First-principles data

- PbZn₂Si₆As₈ (P4₃32, cubic), point defect V_Zn×: DFT-r2SCAN change of the net moment by a vacancy 0.00 μB